Calculated properties

Calculations on HfCl4 adsorbed on a full inhibitor layer of ethanol (bound by EtOH → C2H5O* + ½ H2; 6.7 per nm²), less one molecule per cell, on bare W(110) (1.48 nm² cell) with r2SCAN+rVV10 (remark: it binds more strongly between the inhibitors; the reference layer relaxed to a lower form) yield a shortest distance from the molecule's Hf to an inhibitor's H of 2.86 Å, a precursor Hf height above the top non-hydrogen atom of the undisturbed layer of 2.8 Å and a net Bader charge on the adsorbed molecule of -0.05 e.
Calculations on HfI4 adsorbed on a full inhibitor layer of butanethiol (bound by BuSH → C4H9S* + ½ H2; 5.7 per nm²) on clean Ru(0001) (1.57 nm² cell) with r2SCAN+rVV10 yield a shortest distance from the molecule's Hf to an inhibitor's H of 3.16 Å, a precursor Hf height above the top non-hydrogen atom of the undisturbed layer of 3.5 Å and a net Bader charge on the adsorbed molecule of -0.06 e.